DFT results

Calculations on Bi3In2Au4 (C2/m, no. 12) with r²SCAN+rVV10 yield an unscreened intraband plasma energy of 5.56 eV, a lowest unscreened intraband plasma energy over electric-field directions of 4.40 eV, a lowest-energy plasmon of 10.20 eV, a localised surface plasmon Q factor (−ε_1/ε_2) for 633 nm light of 0.69, a solar absorptivity of the opaque material of 26 % and a luminous transmittance of a 10 nm thick film of 18 %.

Calculations on IrNi2TlO6 (R3, no. 146) with r²SCAN+U yield an electric field gradient (EFG) V_zz at thallium nuclei of 25.1 ×10²¹ V/m² and an asymmetry parameter of the electric field gradient at Tl of 0.00.

With HSE06, we obtain for AgBiMo2O8 (I-4) a calculated direct gap E_g^dir of 3.54 eV, a calculated band gap with SOC of 2.95 eV and a calculated spin-orbit-corrected direct band-gap energy of 3.05 eV.

With r²SCAN+SOC, we obtain for VSrN2 (P2_1/c, no. 14) a valence-band spin splitting Δ_v of 0.00 meV, an α (VB spin splitting) of 0.00 eV Å, an energy separation of the spin-split conduction bands of 0.00 meV and a spin-splitting parameter α of the conduction band of 0.00 eV Å.

Calculations on NpPbLiCl6 (P-31c, no. 163) with r²SCAN+U yield an electric field gradient (EFG) V_zz at chlorine nuclei of 5.75 ×10²¹ V/m², an asymmetry parameter of the electric field gradient at Cl of 0.82, a magnitude of C_Q(Cl) of 11.4 MHz and a frequency of the uppermost Cl NQR line of 6.29 MHz.

Calculations on CrMo2B2 (P4/mbm, no. 127) with r2SCAN yield a DOS(E_F) of 0.44 per eV per atom.

Calculations on SnGa2In9 (P4/mmm, no. 123) with r2SCAN yield a L* of 96, an a* value of 0.00, a CIELAB b* (+ yellow, − blue) of 0.00 and a C*_ab of 0.00.

With r2SCAN, we obtain for In2YSr (P4/mmm, no. 123) an electric field gradient (EFG) V_zz at strontium nuclei of -2.24 ×10²¹ V/m², an asymmetry parameter of the electric field gradient at Sr of 0.00, a magnitude of C_Q(Sr) of 16.5 MHz, a frequency of the uppermost Sr NQR line of 2.75 MHz, an electric field gradient (EFG) V_zz at yttrium nuclei of 4.53 ×10²¹ V/m² and an asymmetry parameter of the electric field gradient at Y of 0.00.

With r²SCAN+rVV10, we obtain for CdLa2Cl8 (C2/m, no. 12) an electric field gradient (EFG) V_zz at lanthanum nuclei of -8.04 ×10²¹ V/m², an asymmetry parameter of the electric field gradient at La of 0.46, a magnitude of C_Q(La) of 40.0 MHz, a frequency of the uppermost La NQR line of 8.40 MHz, an electric field gradient (EFG) V_zz at cadmium nuclei of 4.76 ×10²¹ V/m² and an asymmetry parameter of the electric field gradient at Cd of 0.55.

With r2SCAN, we obtain for Rh2AcSi (Cmcm, no. 63) an unscreened intraband plasma energy of 3.23 eV, a lowest unscreened intraband plasma energy over electric-field directions of 2.42 eV, a lowest-energy plasmon of 12.34 eV, a solar absorptivity of the opaque material of 45 %, a luminous transmittance of a 10 nm thick film of 25 % and a hyperbolic spectral bandwidth Δ(ħω) of 0.00 eV.

Calculations on SnYKSe4 (P2_1, no. 4) with r²SCAN+rVV10 yield a volume of 29.7 Å^3/atom.

With r2SCAN, we obtain for OsGdEu2O6 (R-3, no. 148) an energy above the hull (EAH) of 79 meV per atom, an E_coh of 6.08 eV/atom, a mass density of 8.98 g/cc and a formation energy with SOC of -2.727 eV/atom.

Calculations on Ga2RbP5O16 (Pc, no. 7) with r2SCAN yield a P 3p orbital occupancy per atom of 1.1, a barycentre of the filled part of the P 3p band referenced to the valence band edge E_v of -5.69 eV, an O 2p orbital occupancy per atom of 5.0 and a barycentre of the filled part of the O 2p band referenced to the valence band edge E_v of -3.01 eV.

Calculations on Na2PdTe2 (Cmc21) with r²SCAN+rVV10 yield a nearest-neighbour bond length d(Pd–Te) of 2.65 Å and a nearest-neighbour bond length d(Na–Te) of 3.11 Å.

With r2SCAN, we obtain for GaPd3Y4 (Pmm2, no. 25) an average Bader charge of Y of 1.63 e, an average Bader charge of Pd of -1.69 e and an average Bader charge of Ga of -1.42 e.

Calculations on ThLi2Te3 (C2/m, no. 12) with r²SCAN+rVV10 shifted to the HSE06 gap yield a calculated absorption onset relative to the band gap of 0.51 eV, a threshold energy for direct absorption of 10 per micrometer of 2.67 eV, a coefficient of direct absorption for 589 nm light of 0.032 per μm and a limiting efficiency of a 0.5-micrometre-thick solar cell based on the direct absorption spectrum of 12.1 %.

With r2SCAN, we obtain for GaTi4N3 (P63/mmc) a DOS(E_F) of 0.17 per eV per atom.

With r2SCAN, we obtain for InNbTaC (P-3m1, no. 164) an elastic constant C11 of 313 GPa, an elastic constant C12 of 84.4 GPa, an elastic constant C13 of 129 GPa, an elastic constant C33 of 299 GPa, an elastic constant C44 of 117 GPa and an elastic constant C14 of 0.3 GPa.

Calculations on PdRhNb14 (Cmmm, no. 65) with r2SCAN yield a hyperbolic spectral bandwidth Δ(ħω) of 0.00 eV and an average interband ε₂ between 800 and 2500 nm of 69.

Calculations on ZrCu2Br6 (R-3, no. 148) with r²SCAN+SOC yield a valence-band spin splitting Δ_v of 0.00 meV, an α (VB spin splitting) of 0.00 eV Å, an energy separation of the spin-split conduction bands of 0.00 meV and a spin-splitting parameter α of the conduction band of 0.00 eV Å.

Calculations on UNaBrCl4 (C2/m, no. 12) with r²SCAN+U yield an average Bader charge of Na of 0.90 e, an average Bader charge of U of 2.40 e, an average Bader charge of Br of -0.60 e and an average Bader charge of Cl of -0.67 e.

With r2SCAN, we obtain for Fr2RbCmF6 (Fm-3m, no. 225) a volume of 24.1 Å^3/atom.

With r2SCAN, we obtain for Ca2SrAsN (P4/mmm, no. 123) an energy above the hull (EAH) of 32 meV per atom, an E_coh of 3.92 eV/atom and a mass density of 3.71 g/cc.

With r2SCAN, we obtain for L21 InPd2Gd a magnetization M of 0.00 μB per atom.

Calculations on SnSc2Se4 (C2/m, no. 12) with r²SCAN+rVV10 yield an average Bader charge of Sc of 1.79 e, an average Bader charge of Sn of 1.02 e and an average Bader charge of Se of -1.15 e.

With r2SCAN, we obtain for NpOSe (P4/nmm, no. 129) a real part of the dielectric function at 633 nm of 8.3 and an imaginary part of the dielectric constant at a wavelength of 633 nm of 8.1.

With r2SCAN, we obtain for the 119Sn Mössbauer spectrum of KSnO(PO4) (Pna21) an average isomer shift relative to CaSnO3 or SnO2 of 0.02 mm/s.

Calculations on GaAuV2 (P4/nmm, no. 129) with r2SCAN yield a volume of 15.3 Å^3/atom.

With r2SCAN, we obtain for Mn4VTi5 (P4/mmm, no. 123) an unscreened intraband plasma energy of 4.02 eV, a lowest unscreened intraband plasma energy over electric-field directions of 2.50 eV, a lowest-energy plasmon of 17.31 eV, a solar absorptivity of the opaque material of 44 %, a luminous transmittance of a 10 nm thick film of 29 % and a hyperbolic spectral bandwidth Δ(ħω) of 0.00 eV.

With r2SCAN, we obtain for BaAg4Ge2 (Cmmm) an electric field gradient (EFG) V_zz at barium nuclei of 2.68 ×10²¹ V/m², an asymmetry parameter of the electric field gradient at Ba of 0.17, a magnitude of C_Q(Ba) of 15.3 MHz, a frequency of the uppermost Ba NQR line of 7.69 MHz, an electric field gradient (EFG) V_zz at germanium nuclei of 9.05 ×10²¹ V/m² and an asymmetry parameter of the electric field gradient at Ge of 0.03.

With r2SCAN, we obtain for Pt2Sr3 (R-3, no. 148) a formation energy from the elements of -0.81 eV/atom.

Calculations on Zn2Mg4Ba (Cmmm, no. 65) with r2SCAN yield a Ba 5p orbital occupancy per atom of 6.0, a centre of gravity of the occupied Ba 5p states with respect to the Fermi energy of -13.64 eV, a Zn 3d orbital occupancy per atom of 10 and a centre of gravity of the occupied Zn 3d states with respect to the Fermi energy of -7.28 eV.